{"formula": "Al2O3 film on the As-terminated In0.5Ga0.5As(001) substrate", "case": "Al atom (bonded to 2 O at 1.78 to 1.82 Å, 1 F at 1.88 Å and 1 As at 2.45 Å; bonded to the added F; 1.1 Å into the amorphous Al2O3 from the interface) at an O vacancy with added F (charge +1; 0.9 Å into the amorphous Al2O3 from the interface) in a stack", "xc": "HSE06 hybrid DFT", "remark": "one small model of the interface; the alloy is an ordered stand-in", "aluminum partial atomic charge (IAO scheme, ground state) [e]": 1.10}